First-principles data

tetragonal AgZn2InTe4 in #121 by perturbation theory (r2SCAN) → electronic relative permittivity εel provided to AMSET 8.7
triclinic BaGa2SiSe6 in #1 by perturbation theory (r2SCAN) → electronic relative permittivity εel provided to AMSET 6.2